Q: What does DFT-r2SCAN give for an In atom (bonded to 6 O at 2.09 to 2.41 Å) in amorphous In-Zn oxide (In:Zn = 1:2) (defect-free, quenched sample 4) (remark: such values missed their lab check, which had only other elements; a learned potential made the glass)?
A: The quadrupole coupling C_Q of ¹¹⁵In is 331 MHz and the field-gradient asymmetry η is 0.57.

Task: estimate the DFT-r2SCAN result for an In atom (with a share of the trapped electrons; neighbours O at 2.09, 2.13, 2.15 and 2.62 Å; nearest metal In at 2.88 Å; 3.48 Å from the defect) at interstitial H (charge -1; as a hydroxyl; nearest metals Ga at 2.5 Å, In at 2.6 Å, In at 2.7 Å, In at 3.0 Å and In at 3.2 Å) in amorphous In-Ga-Zn oxide (In:Ga:Zn = 2:3:1) (remark: such values missed their lab check, which had only other elements; a learned potential made the glass; it may ionize in a larger cell; metals trap two of the electrons, and in HSE06 such forms are almost never as stable as charge +1; the sign means little, as η is near 1).
Answer: quadrupole coupling C_Q of ¹¹⁵In 275 MHz and field-gradient asymmetry η 0.99

Q: What does HSE06 on r²SCAN geometries give for an In atom (bonded to 6 O; to 5 O without the defect; 3.81 Å from the defect) at an O vacancy with one H 3.6 Å away (charge -1; as H on metal; the missing O was bonded to 1 In, 2 Ga and 1 Zn; the metals nearest to the vacant site are Ga at 1.3 Å, In at 1.7 Å, Zn at 2.7 Å, Ga at 3.1 Å and Zn at 3.3 Å) in amorphous indium gallium zinc oxide with an atomic ratio of In:Ga:Zn = 2:1:3 (remark: such values missed their lab check, which had only other elements; a learned potential made the glass; metals trap two of the electrons, and in HSE06 such forms are almost never as stable as charge +1)?
A: The quadrupole coupling C_Q of ¹¹⁵In is 180 MHz.

Task: estimate the DFT-r2SCAN result for an In atom (bonded to 6 O; to 5 O without the defect; 3.66 Å from the defect) at an O vacancy (charge +2; the missing O was bonded to 3 In and 1 Ga; nearest metals In at 2.3 Å, Ga at 2.4 Å, In at 2.5 Å, In at 3.2 Å and Ga at 3.5 Å) in a-In-Ga-O (cation ratio In:Ga = 2:1) (remark: such values missed their lab check, which had only other elements; a learned potential made the glass).
Answer: quadrupole coupling C_Q of ¹¹⁵In 172 MHz and field-gradient asymmetry η 0.46

Task: estimate the HSE06 on r²SCAN geometries result for an In atom (bonded to 6 O; to 5 O without the defect; 2.68 Å from the defect) at interstitial H (charge -1; as a hydroxyl; nearest metals In at 2.6 Å, In at 2.7 Å, In at 2.7 Å, In at 2.9 Å and In at 2.9 Å) in a-In2O3 (remark: such values missed their lab check, which had only other elements; a learned potential made the glass; metals trap two of the electrons, and in HSE06 such forms are almost never as stable as charge +1; includes a lasting rearrangement of the glass).
Answer: quadrupole coupling C_Q of ¹¹⁵In -215 MHz

Q: What does LAK on r²SCAN geometries give for an In atom (neighbours O at 2.13, 2.15, 2.16, 2.17, 2.19 and 2.31 Å; nearest metal Ga at 2.95 Å; 2.83 Å from the defect) at interstitial H (charge +1; as a hydroxyl; nearest metals Ga at 2.5 Å, In at 2.6 Å, Ga at 2.6 Å, Ga at 2.7 Å and In at 2.8 Å) in amorphous In-Ga oxide (In:Ga = 1:1) (remark: such values missed their lab check, which had only other elements; a learned potential made the glass; includes a lasting rearrangement of the glass)?
A: The quadrupole coupling C_Q of ¹¹⁵In is -159 MHz and the field-gradient asymmetry η is 0.36.

Task: estimate the HSE06 on r²SCAN geometries result for an In atom (bonded to 5 O; 3.83 Å from the defect) at an O vacancy (charge 0; the missing O was bonded to 1 In, 2 Ga and 1 Zn; nearest metals In at 1.6 Å, Ga at 1.6 Å, Ga at 2.7 Å, Zn at 3.1 Å and Ga at 3.2 Å) in amorphous indium gallium zinc oxide with an atomic ratio of In:Ga:Zn = 3:2:1 (remark: such values missed their lab check, which had only other elements; a learned potential made the glass; the structure isn't a minimum in HSE06).
Answer: quadrupole coupling C_Q of ¹¹⁵In -237 MHz

Task: estimate the HSE06 on r²SCAN geometries result for an In atom (bonded to 5 O and 1 H; to 5 O without the defect; 1.85 Å from the defect) at interstitial H (charge -1; as H on metal; nearest metals In at 1.8 Å, In at 1.9 Å, Zn at 2.9 Å, Zn at 3.0 Å and Zn at 3.2 Å) in a-In-Zn-O (cation ratio In:Zn = 1:1) (remark: such values missed their lab check, which had only other elements; a learned potential made the glass; usually not the lowest form at this charge).
Answer: quadrupole coupling C_Q of ¹¹⁵In 211 MHz

Q: What does DFT-r2SCAN give for an In atom (bonded to 5 O; 3.87 Å from the defect) at interstitial H (charge -1; as H on metal; nearest metals Ga at 1.6 Å, In at 2.9 Å, In at 3.1 Å, Zn at 3.2 Å and In at 3.3 Å) in amorphous indium gallium zinc oxide with an atomic ratio of In:Ga:Zn = 10:1:1 (remark: such values missed their lab check, which had only other elements; a learned potential made the glass; the structure isn't a minimum in HSE06; usually not the lowest form at this charge)?
A: The quadrupole coupling C_Q of ¹¹⁵In is 185 MHz and the field-gradient asymmetry η is 0.76.

Task: estimate the DFT-r2SCAN result for an In atom (bonded to 6 O; 3.24 Å from the defect) at interstitial H (charge -1; as H on metal; nearest metals In at 1.9 Å, In at 1.9 Å, In at 3.2 Å, In at 3.2 Å and In at 3.5 Å) in a-In-Zn-O (cation ratio In:Zn = 5:1) (remark: such values missed their lab check, which had only other elements; a learned potential made the glass; usually not the lowest form at this charge; includes a lasting rearrangement of the glass).
Answer: quadrupole coupling C_Q of ¹¹⁵In 165 MHz and field-gradient asymmetry η 0.81

Task: estimate the DFT-r2SCAN result for an In atom (bonded to 6 O at 2.11 to 2.35 Å) in a-In-Ga-O (cation ratio In:Ga = 1:5) (no defects, quench #4) (remark: such values missed their lab check, which had only other elements; a learned potential made the glass).
Answer: quadrupole coupling C_Q of ¹¹⁵In 177 MHz and field-gradient asymmetry η 0.41

Task: estimate the DFT-r2SCAN result for an In atom (bonded to 6 O; 3.28 Å from the defect) at an O vacancy holding two H (charge +2; as one H on metal and a hydroxyl; the missing O was bonded to 3 Ga; nearest metals Ga at 2.0 Å, Ga at 2.1 Å, Ga at 2.3 Å, Ga at 2.8 Å and Ga at 3.1 Å) in a-In-Ga-O (cation ratio In:Ga = 1:2) (remark: such values missed their lab check, which had only other elements; a learned potential made the glass).
Answer: quadrupole coupling C_Q of ¹¹⁵In 257 MHz and field-gradient asymmetry η 0.70